The (100) surface of Co2Al (space group Cmmm) (6.0 Å film) was studied in PET-OMat-S (machine-learned potential), where its surface energy equals 2.07 J/m2. an Ag₂GeSbS₄(110) slab (space group Pmn2₁) (film thickness 10.3 Å) was studied in DFT (PBEsol), where its surface energy equals 0.12 J/m2. Within EAM (force field), the (001) surface of Ta8Pt (space group Fmmm) (13.6 Å film) is found to have a surface energy of 2.05 J/m2. Within PET-OMat-S (machine-learned potential), the (100) surface of MgAg2Cu (space group I-4m2) (7.9 Å film) is found to have a surface energy of 0.95 J/m2. Within r2SCAN+D3(BJ)-ATM, the (001) surface of K2Na2ThO4 (space group C2/m) (14.2 Å film) is found to have a surface energy of 0.43 J/m2. Within r2SCAN meta-GGA, a Ba₂MgS₂I₂(100) slab (space group I4/mmm) (film thickness 7.4 Å) is found to have a surface energy of 0.49 J/m2. The (100) surface of Au3Ge2 (space group P-1) (4.9 Å film) was studied in r2SCAN meta-GGA, where its surface energy equals 0.58 J/m2. an Au₂Ag(001) slab (space group I4/mmm) (film thickness 12.3 Å) was studied in HSE06 hybrid DFT (remark: doubtful: it includes the strain energy of another functional's geometry), where its surface energy equals 0.85 J/m2.